DFT-r2SCAN run on an extra Ca atom in amorphous AlN, Fermi level at mid-gap (remark: not checked against measurements; a learned potential made the glass) finished: thermodynamically stable charge state = 2 e
DFT-r2SCAN run on an extra Na atom in organosilicate glass (SiCOH) with one methyl group to three Si, Fermi level at mid-gap (remark: not checked against measurements; the glass is a bond-switching model) finished: thermodynamically stable charge state = 1 e
DD-PBE0 on r2SCAN geometries run on interstitial Al in amorphous HfSiO4, Fermi level at mid-gap (remark: not checked against measurements; a learned potential made the glass) finished: thermodynamically stable charge state = 3 e
HSE06 on r2SCAN geometries run on gallium arsenide [F-43m, #216], silicon on the arsenic sublattice at the Ga-core 30° Shockley partial dislocation, Burgers vector 1/6⟨112⟩, line along ⟨110⟩, glide plane (111), core structure: glide set, with its core atoms paired along the line, one defect per 16.0 Å of line (remark: not checked against measurements) finished: most stable charge state at the dislocation core with the Fermi level at mid-gap = 1 e, equilibrium charge state q in the bulk for EF = E_VBM + Eg/2 = -1 e
r2SCAN+rVV10 on r2SCAN geometries run on interstitial Rb atom in OSG (SiCOH) with two methyl groups per three Si atoms, Fermi level at mid-gap (remark: not checked against measurements; the glass is a bond-switching model) finished: thermodynamically stable charge state = 1 e
HSE06 on r2SCAN geometries run on interstitial K in amorphous TiO2, Fermi level at mid-gap (remark: not checked against measurements; a learned potential made the glass) finished: thermodynamically stable charge state = 1 e
HSE06 on r2SCAN geometries run on gallium nitride [P6_3mc, #186], vacancy on the Ga sublattice at a threading edge dislocation (Burgers vector a), Burgers vector 1/3⟨11-20⟩, line along [0001], glide plane (1-100), core structure: 5/7 ring, one defect per 10.4 Å of line (remark: not checked against measurements) finished: ground-state charge of the core-segregated defect, Fermi level 51% of the gap above the valence band edge = 1 e, lowest-formation-energy charge state in the bulk crystal, EF − EV = 51% of Eg = -1 e, Fermi level above the bulk VBM at which the defect at the core changes between charge states +1 and 0 = 1.78 eV, Fermi level above the bulk VBM at which the defect at the core changes between charge states 0 and -1 = 2.33 eV, charge transition level ε(+1/0) in the bulk, relative to the VBM = 0.71 eV, charge transition level ε(0/-1) in the bulk, relative to the VBM = 1.47 eV
PBEsol on r2SCAN geometries run on interstitial Cu in amorphous As2Se3, Fermi level at mid-gap (remark: the same calculation in r2SCAN missed its lab check; a learned potential made the glass; no lower charge was tried; the guest binds to a flaw of the glass in some cells) finished: thermodynamically stable charge state = -1 e
DD-PBE0 on r2SCAN geometries run on one Zn atom incorporated in the a-SiC:H network with 42% H, Fermi level at mid-gap (remark: not checked against measurements; the glass is a bond-switching model; no lower charge was tried) finished: thermodynamically stable charge state = 0.00 e
HSE06 on r2SCAN geometries run on extra antimony atom in porous organosilicate glass (SiCOH) with a 2:3 methyl-to-Si ratio, Fermi level at mid-gap (remark: not checked against measurements; the glass is a bond-switching model) finished: thermodynamically stable charge state = 0.00 e
HSE06 on r2SCAN geometries run on silicon [Fd-3m, #227], Mo_i at the 30° Shockley partial, Burgers vector 1/6⟨112⟩, line along ⟨110⟩, glide plane (111), core structure: glide set, with its core atoms paired along the line, one defect per 15.4 Å of line (remark: not checked against measurements) finished: most stable charge state at the dislocation core with the Fermi level at mid-gap = 0.00 e, equilibrium charge state q in the bulk for EF = E_VBM + Eg/2 = 0.00 e, Fermi level above the bulk VBM at which the defect at the core changes between charge states +1 and 0 = 0.41 eV, charge transition level ε(+1/0) in the bulk, relative to the VBM = 0.31 eV
PBEsol on r2SCAN geometries run on extra Sr atom in OSG (SiCOH) with a methyl group on every Si, Fermi level at mid-gap (remark: not checked against measurements; the glass is a bond-switching model) finished: thermodynamically stable charge state = 2 e
PBEsol on r2SCAN geometries run on interstitial Mg in amorphous Si3N4, Fermi level at mid-gap (remark: not checked against measurements; a learned potential made the glass; no lower charge was tried; the guest binds to a flaw of the glass in some cells) finished: thermodynamically stable charge state = 0.00 e
PBEsol on r2SCAN geometries run on interstitial In in amorphous Si4O5N2, Fermi level at mid-gap (remark: not checked against measurements; a learned potential made the glass) finished: thermodynamically stable charge state = 1 e
DD-PBE0 on r2SCAN geometries run on one Mg atom incorporated in the a-SiC:H network with 42% H, Fermi level at mid-gap (remark: not checked against measurements; the glass is a bond-switching model; no lower charge was tried) finished: thermodynamically stable charge state = 0.00 e
DD-PBE0 on r2SCAN geometries run on interstitial Ru in amorphous AlN, Fermi level at mid-gap (remark: not checked against measurements; a learned potential made the glass) finished: thermodynamically stable charge state = 0.00 e
DFT-r2SCAN run on interstitial Li in amorphous ZrO2, Fermi level at mid-gap (remark: not checked against measurements; a learned potential made the glass) finished: thermodynamically stable charge state = 1 e
PBEsol on r2SCAN geometries run on interstitial Ga in a-SiOₓ with stoichiometry parameter x = 1.5, Fermi level at mid-gap (remark: not checked against measurements; the glass is a bond-switching model) finished: thermodynamically stable charge state = 1 e
r2SCAN+rVV10 on r2SCAN geometries run on interstitial Al in amorphous Y2Si2O7, Fermi level at mid-gap (remark: not checked against measurements; a learned potential made the glass) finished: thermodynamically stable charge state = 3 e
r2SCAN+rVV10 on r2SCAN geometries run on interstitial Mo in amorphous AlN, Fermi level at mid-gap (remark: not checked against measurements; a learned potential made the glass) finished: thermodynamically stable charge state = 1 e
r2SCAN+rVV10 on r2SCAN geometries run on interstitial Sn in amorphous Al2O3, Fermi level at mid-gap (remark: not checked against measurements; a learned potential made the glass) finished: thermodynamically stable charge state = 2 e
r2SCAN+rVV10 on r2SCAN geometries run on interstitial Li in amorphous La2O3, Fermi level at mid-gap (remark: not checked against measurements; a learned potential made the glass) finished: thermodynamically stable charge state = 1 e
HSE06 on r2SCAN geometries run on interstitial Al in amorphous AlN, Fermi level at mid-gap (remark: not checked against measurements; a learned potential made the glass) finished: thermodynamically stable charge state = 3 e
DD-PBE0 on r2SCAN geometries run on an extra Sb atom in organosilicate glass (SiCOH) with CH2 as a quarter of its bridges, Fermi level at mid-gap (remark: not checked against measurements; the glass is a bond-switching model) finished: thermodynamically stable charge state = 0.00 e
HSE06 on r2SCAN geometries run on isolated Li atom dissolved in compacted a-SiO2, Fermi level at mid-gap (remark: not checked against measurements; the glass is a bond-switching model) finished: thermodynamically stable charge state = 1 e
r2SCAN+rVV10 on r2SCAN geometries run on an extra La atom in organosilicate glass (SiCOH) with one methyl group to three Si, Fermi level at mid-gap (remark: not checked against measurements; the glass is a bond-switching model; a higher charge may be more stable) finished: thermodynamically stable charge state = 1 e
HSE06 on r2SCAN geometries run on interstitial Li in amorphous GeO2, Fermi level at mid-gap (remark: not checked against measurements; a learned potential made the glass) finished: thermodynamically stable charge state = 1 e
DFT-r2SCAN run on interstitial In in a-SiOₓ with stoichiometry parameter x = 1.5, Fermi level at mid-gap (remark: not checked against measurements; the glass is a bond-switching model) finished: thermodynamically stable charge state = 1 e
r2SCAN+rVV10 on r2SCAN geometries run on interstitial In in amorphous Ta2O5, Fermi level at mid-gap (remark: not checked against measurements; a learned potential made the glass) finished: thermodynamically stable charge state = 3 e
HSE06 on r2SCAN geometries run on an extra Mo atom in hydrogenated amorphous silicon carbide (SiC:H) with 42% H, Fermi level at mid-gap (remark: not checked against measurements; the glass is a bond-switching model; no lower charge was tried) finished: thermodynamically stable charge state = 0.00 e
PBEsol on r2SCAN geometries run on an extra Li atom in amorphous SiBCN with 8% H, Fermi level at mid-gap (remark: not checked against measurements; the glass is a bond-switching model; the guest binds to a flaw of the glass in some cells) finished: thermodynamically stable charge state = 1 e
DFT-r2SCAN run on interstitial Sn impurity in hydrogenated silicon carbonitride dielectric (amorphous SiCN:H, [H] = 39 at.%), Fermi level at mid-gap (remark: not checked against measurements; the glass is a bond-switching model; no lower charge was tried) finished: thermodynamically stable charge state = 0.00 e